Computed values

hydroxylated monoclinic HfO2(-111), with 2.3 terminal OH and 2.3 bridging OH per nm², reaction O-[C3H9Si]* + HfCl4 → O-HfCl3* + [C3H9Si]Cl at a full inhibitor layer of (dimethylamino)trimethylsilane (bound by SiMe3(NMe2) + H* → SiC3H9* + C2H7N; 3.1 per nm²), less one molecule per cell,, 1.31 nm² cell, gas at 10 Pa; transition-state theory on r²SCAN+rVV10 (remark: not checked against measurements; the reference layer relaxed to a lower form; with estimated vibrations); base-10 logarithm of the Arrhenius A factor for reaction from the adsorbed precursor state in s⁻¹ at 250 °C: 13.1; log10(k/s⁻¹) from the adsorbed state at 250 °C: -1.3
disordered RuO2 on Ru(0001) with an OH density of 3.8 nm⁻² (ruthenium native-oxide model), reaction O-H* + Mo(NtBu)2(NMe2)2 → O-Mo(NtBu)2(NMe2)* + HNMe2 (Mo(NtBu)2(NMe2)2 = bis(tert-butylimido)bis(dimethylamido)molybdenum), surface cell area 1.57 nm², p = 10 Pa; transition-state theory on optB88-vdW//r²SCAN+rVV10 (remark: r2SCAN+rVV10 missed its lab check on sticking probabilities; a lower path may exist; includes a change of the surface's moments; its electronic state is in doubt; one patch of a glass that a learned potential made); Arrhenius activation energy of the surface reaction starting from the adsorbed state at 250 °C: 0.69 eV; log10(k/s⁻¹) from the adsorbed state at 250 °C: 6.1
clean Cu(111), (benzene)(1,3-cyclohexadiene)ruthenium adsorbed on a full inhibitor layer of aniline (bound by aniline → C6H6N* + ½ H2; 5.4 per nm²), less one molecule per cell,, 1.48 nm² supercell; transition-state theory on r²SCAN+rVV10 (remark: not checked against measurements; with estimated vibrations); Arrhenius E_a for molecular desorption at 250 °C: 0.57 eV; log10 of the prefactor of molecular desorption in s⁻¹ at 250 °C: 17.9; log10(k_des/s⁻¹) for molecular desorption at 150 °C: 11.1; log10(k_des/s⁻¹) for molecular desorption at 250 °C: 12.4
amorphous WO3 slab with a surface OH density of 4.1 per nm², modeling the native oxide on tungsten, reaction [C4H9O3P]H* + HfCl4 → [C4H9O3P]HfCl3* + HCl at a full inhibitor layer of butylphosphonic acid (bound by BuPO3H2 + OH* → PC4H10O3* + H2O; 1.4 per nm²), less one molecule per cell,, surface cell area 1.46 nm², p = 10 Pa; transition-state theory on HSE06-D3(BJ)//r²SCAN+rVV10 (remark: not checked against measurements; one patch of a glass that a learned potential made; with estimated vibrations); log10(r_net / s⁻¹) per site at 150 °C, competing reactions neglected: 4.2; log10(r_net / s⁻¹) per site at 250 °C, competing reactions neglected: 4.1; log10(r_net / s⁻¹) per site at 350 °C, competing reactions neglected: 4.1
wurtzite CoO(0001) with 5.7 bridging OH per nm² (a model of cobalt's native oxide), reaction O-[C3H9Si]* + Hf(NMe2)4 → O-Hf(NMe2)3* + [C3H9Si]NMe2 (Hf(NMe2)4 = tetrakis(dimethylamido)hafnium) at a full inhibitor layer of (dimethylamino)trimethylsilane (bound by SiMe3(NMe2) + H* → SiC3H9* + C2H7N; 2.8 per nm²), less one molecule per cell,, 1.40 nm² cell; r²SCAN+rVV10; transition-state Bader charge of the reacting O atom: -1.32 e; transition-state Bader charge of the reacting Si atom: 2.97 e; transition-state Bader charge of the reacting Hf atom: 2.56 e; transition-state Bader charge of the reacting N atom: -1.42 e
amorphous Al2O3 with 7.2 OH/nm², reaction O-H* + Ru(C6H6)(chd) → O-Ru(C6H6)(chd·H)* (Ru(C6H6)(chd) = (benzene)(1,3-cyclohexadiene)ruthenium), 1.11 nm² supercell; r²SCAN+rVV10 (remark: not checked against measurements; one patch of a glass that a learned potential made; other bonds change too; the slab has a lower form); reaction energy to the adsorbed products relative to the separated reactants (annealed surface): -1.16 eV
clean Ru(0001), bis(ethylcyclopentadienyl)ruthenium adsorbed on a full inhibitor layer of (dimethylamino)dimethyl(3,3,3-trifluoropropyl)silane (bound by SiMe2(C2H4CF3)(NMe2) → SiC7H15NF3* + ½ H2; 1.9 per nm²), less one molecule per cell,, 1.57 nm² supercell; r²SCAN+rVV10; d_min(C_molecule–Ru_surface): 2.17 Å; interatomic distance of the closest molecule–surface ruthenium–ruthenium pair: 2.44 Å; height of the precursor Ru atom above the topmost heavy atom of the undisturbed layer: -3.4 Å; q_Bader of the adsorbed molecule: -0.55 e
clean W(110), reaction [C4H9S]* + HfI4 → I* + [C4H9S]HfI3 at a full inhibitor layer of butanethiol (bound by BuSH → C4H9S* + ½ H2; 6.1 per nm²), surface cell area 1.48 nm², p = 10 Pa; transition-state theory on rev-vdW-DF2//r²SCAN+rVV10 (remark: not checked against measurements; an inhibitor lifts off the surface, over an unknown barrier; from a constrained structure, not a true saddle; with estimated vibrations); Arrhenius activation energy of the surface reaction starting from the adsorbed state at 250 °C: 4.06 eV; log10(k/s⁻¹) from the adsorbed state at 250 °C: -27.0; log10 of the probability of reaction per gas-surface collision at 250 °C: -42.0
amorphous SiO2 with 4.1 OH/nm², MoO2Cl2 adsorbed on a full inhibitor layer of phenylphosphonic acid (bound by PhPO3H2 + OH* → PC6H6O3* + H2O; 3.4 per nm²), less one molecule per cell,, surface cell area 1.45 nm², p = 10 Pa; transition-state theory on rev-vdW-DF2//r²SCAN+rVV10 (remark: not checked against measurements; one patch of a glass that a learned potential made; the slab has a lower form; with estimated vibrations); log10 θ_eq of the intact molecule at 400 °C, neglecting reactions: -5.4
amorphous InGaZnO4 with 6.9 OH/nm², reaction [C6H6N]* + Ru(tmm)(CO)3 → [C6H6N]Ru(tmm)(CO)2* + CO (Ru(tmm)(CO)3 = tricarbonyl(trimethylenemethane)ruthenium) at a full inhibitor layer of aniline (bound by aniline + OH* → C6H6N* + H2O; 4.3 per nm²), surface cell area 1.16 nm², p = 10 Pa; transition-state theory on HSE06-D3(BJ)//r²SCAN+rVV10 (remark: not checked against measurements; from a constrained structure, not a true saddle; one patch of a glass that a learned potential made; the final products' energy is unknown; the slab has a lower form; with estimated vibrations); log10(r_net / s⁻¹) per site at 150 °C, competing reactions neglected: -46.2; log10(r_net / s⁻¹) per site at 250 °C, competing reactions neglected: -37.6; log10(r_net / s⁻¹) per site at 350 °C, competing reactions neglected: -31.6
bare TiN(100), full inhibitor layer of benzaldehyde (bound by benzaldehyde → benzaldehyde*), 1.78 nm² cell, 2.2 molecules per nm²; r²SCAN+rVV10 (remark: some of the full layer's molecules are radicals); mean interatomic distance of the O-Ti bonds to the surface: 1.96 Å; mean interatomic distance of the C-Ti bonds to the surface: 2.56 Å; mean fragment charge (Bader) for the largest adsorbed piece of a molecule: -0.87 e; change in the cell's dipole moment from the uninhibited surface (positive if its positive end points outward): -0.94 e Å
hydroxylated wurtzite ZnO(0001), with 5.6 bridging OH per nm², reaction O-H* + MoCl5 → O-MoCl4* + HCl, 1.08 nm² cell; r²SCAN+rVV10 (remark: this method missed its lab check on barriers; a higher saddle may lie on the way; includes a rearrangement of the surface; the polar slab has an unscreened field; the saddle may be that of another motion); E_TS − E_IS, with the adsorbed state as initial state (IS): 1.65 eV